Simulation summary

Within r²SCAN, hexagonal RbBaAs [P$\bar{6}$2m] is found to have a bulk modulus K of 25 GPa.